When Ru2MoTi (P4/mmm) ((100) in-plane biaxial strain of +0.8%) is calculated with r2SCAN meta-GGA, the Fermi velocity averaged over the Fermi surface is 4.527 10⁵ m/s, the strain energy E_s is 2.456 meV per atom and the mean in-plane stress σ_∥ (positive = tensile) is 3.723 GPa. We ran AM05 on Hf2GaC (R3m) (at 6 GPa) and found that its Fermi velocity averaged over the Fermi surface is 5.767 10⁵ m/s. When 3R-NbS2 (R3m) (+3% uniaxial strain along [11-20], other dimensions held) is calculated with rev-vdW-DF2, the Fermi velocity averaged over the Fermi surface is 2.162 10⁵ m/s, the strain energy E_s is 8.705 meV per atom and the longitudinal stress in uniaxial tension (+) or compression (−) is 4.899 GPa. When Sr2CoGe (R3m) (-1% uniaxial strain along [0001]) is calculated with DFT (PBEsol) (remark: doubtful), the Fermi velocity averaged over the Fermi surface is 2.581 10⁵ m/s. When In2CaSb (P4/mmm) is calculated with optPBE-vdW (remark: doubtful), the Fermi velocity averaged over the Fermi surface is 7.300 10⁵ m/s. When LiO (P6_3/mmc) (starting prototype: wurtzite) is calculated with PBEsol+D3(BJ) (remark: doubtful), the Fermi velocity averaged over the Fermi surface is 1.847 10⁵ m/s. When HfPo (P6_3/mmc) is calculated with HSE06 hybrid DFT (remark: doubtful), the Fermi velocity averaged over the Fermi surface is 5.445 10⁵ m/s. When PdBaAs (P-6m2) is calculated with r2SCAN meta-GGA, the Fermi velocity averaged over the Fermi surface is 4.847 10⁵ m/s, the shear modulus (VRH average) is 25.55 GPa, the polycrystalline Young's modulus (Hill) is 67.83 GPa, the elastic constant C11 is 114.5 GPa, the elastic constant C12 is 72.23 GPa and the elastic constant C13 is 34.15 GPa. We ran HSE06 hybrid DFT on Bi2Zn (P-3m1) (+3.6% shear, axes [1-100] and [0001]) and found that its Fermi velocity averaged over the Fermi surface is 8.273 10⁵ m/s. When PdS (P63/mmc) (+2% biaxial strain in the (0001) plane) is calculated with DFT-LDA (remark: doubtful), the Fermi velocity averaged over the Fermi surface is 3.800 10⁵ m/s. When MoTa2Cd (P4/mmm) (at the lattice parameters of CdZr2Mo) is calculated with DFT-LDA (remark: doubtful), the Fermi velocity averaged over the Fermi surface is 2.748 10⁵ m/s. When L12 Pt3Ag (Pm-3m) (+0.75% uniaxial strain along [111]) is calculated with SCAN, the Fermi velocity averaged over the Fermi surface is 4.175 10⁵ m/s. When BiIn2S (R-3m) is calculated with r2SCAN meta-GGA (remark: doubtful), the Fermi velocity averaged over the Fermi surface is 8.320 10⁵ m/s. When VPt3 (Pm-3m) (+3% biaxial strain in the (001) plane) is calculated with DFT (PBEsol) (remark: doubtful), the Fermi velocity averaged over the Fermi surface is 2.428 10⁵ m/s and the strain energy E_s is 27.46 meV per atom. We ran r2SCAN meta-GGA on hcp Ti (+4.5% shear, axes [0001] and [11-20]) and found that its Fermi velocity averaged over the Fermi surface is 2.967 10⁵ m/s, its strain energy E_s is 5.757 meV per atom and its tangential stress is 2.287 GPa. When PdSrAs (P-6m2) is calculated with HSE06 hybrid DFT, the Fermi velocity averaged over the Fermi surface is 7.884 10⁵ m/s. We ran DFT (PBEsol) on ordered Sn0.5Ge0.5 (C2/m) (-3.6% equibiaxial strain in (010), other strain components zero) (remark: doubtful) and found that its Fermi velocity averaged over the Fermi surface is 9.413 10⁵ m/s. We ran DFT (PBEsol) on L12 LaSn3 (Pm-3m) and found that its Fermi velocity averaged over the Fermi surface is 6.265 10⁵ m/s. When InAgSeTe (R3m) (+2.4% equibiaxial strain in (0001), other strain components zero) is calculated with DFT (PBEsol) (remark: doubtful), the Fermi velocity averaged over the Fermi surface is 3.285 10⁵ m/s. We ran r2SCAN meta-GGA on NiPt2Fe (P4/mmm) (+1% strain applied along the [100] axis) (remark: doubtful) and found that its Fermi velocity averaged over the Fermi surface is 4.260 10⁵ m/s. When AuV (P4/mmm) (+1.5% strain applied along the [001] axis) is calculated with r2SCAN meta-GGA, the Fermi velocity averaged over the Fermi surface is 3.553 10⁵ m/s and the strain energy E_s is 0.683 meV per atom. When ordered InAs0.5P0.5 (P4/mmm) is calculated with BEEF-vdW (remark: doubtful), the Fermi velocity averaged over the Fermi surface is 6.063 10⁵ m/s. We ran r2SCAN+D3(BJ) on TiSe2 (R-3m) (+2.4% biaxial strain in the (0001) plane, other dimensions held) and found that its Fermi velocity averaged over the Fermi surface is 2.767 10⁵ m/s, its strain energy E_s is 10.59 meV per atom and its mean in-plane stress σ_∥ (positive = tensile) is 3.176 GPa. We ran rSCAN on TiNi2Pt (P4/mmm) (+3% biaxial strain in the (001) plane) and found that its Fermi velocity averaged over the Fermi surface is 1.744 10⁵ m/s. When SnTi3 (Pm-3m) ((110) in-plane biaxial strain of -2.4%) is calculated with HSE06 hybrid DFT (remark: doubtful), the Fermi velocity averaged over the Fermi surface is 2.288 10⁵ m/s. We ran r2SCAN meta-GGA on TaN (P6_3mc) (remark: doubtful) and found that its Fermi velocity averaged over the Fermi surface is 2.539 10⁵ m/s. When LaGe (P63/mmc) (started as wurtzite) is calculated with r2SCAN meta-GGA (remark: doubtful), the Fermi velocity averaged over the Fermi surface is 2.956 10⁵ m/s. We ran r2SCAN+rVV10 on NiCo2W (P4/mmm) and found that its Fermi velocity averaged over the Fermi surface is 2.447 10⁵ m/s. When GaSr3 (P4/mmm) is calculated with DFT (PBEsol) (remark: doubtful), the Fermi velocity averaged over the Fermi surface is 3.064 10⁵ m/s. When HfZrN2 (P-6m2) (started as P-6m2) is calculated with r2SCAN meta-GGA (remark: doubtful), the Fermi velocity averaged over the Fermi surface is 4.726 10⁵ m/s. We ran HSE06 hybrid DFT on PbZr2B (R-3m) (at the lattice parameters of Zr2GaB) (remark: doubtful) and found that its Fermi velocity averaged over the Fermi surface is 6.629 10⁵ m/s. We ran r2SCAN-L on BaSrRhSi (R3m) (remark: doubtful) and found that its Fermi velocity averaged over the Fermi surface is 2.468 10⁵ m/s.